First-principles data

| formula | case | theory | remark | result |
|---|---|---|---|---|
| polar o-HfO<sub>2</sub> with 6.25% of the cations replaced by Al and 1.56% of the O sites left vacant as compensation | uniform switching with polar-spacer interchange, (111) film, ε<sub>biax</sub> = 0%, one quasirandom Hf<sub>30</sub>Al<sub>2</sub>O<sub>63</sub> cell | r2SCAN | not checked against measurements; another path to the same state is lower | barrier height for polarization switching 42.7 meV per formula unit |
| polar orthorhombic (Pca21) ZrO2 with Ge on 6.25% of the cation sites | (001) film at -1% biaxial strain, one quasi-random Zr30Ge2O64 cell, uniform polarization reversal through the tetragonal structure | PBEsol | not checked against measurements | barrier height for polarization switching 24.8 meV per formula unit; energy of the switched state referenced to the as-built state, dopants staying on the same sites 9.5 meV per formula unit; c-axis spontaneous polarization, half the polarization change on switching 48.9 μC/cm2 |